DFT results

third transition state (TS3) on the pathway in which HF2⁻ attacks Y(OH)F(H2O)-OY(OH)2(H2O) (a cluster representing Y2O3) in water and cleaves its Y–O bond, 3 further explicit waters, etchant at 1 mol/L, a path on which the metal first binds the new group; at this point: Y-O forms and Y-O breaks by ωB97M-V/SMD//B3LYP-D4 => Y-O Wiberg bond order (bond to the leaving group) 0.10, intrinsic atomic orbital charge on the central Y 1.44 e, intrinsic atomic orbital charge on the leaving O -0.86 e, Y-O Wiberg bond order (forming bond) 0.26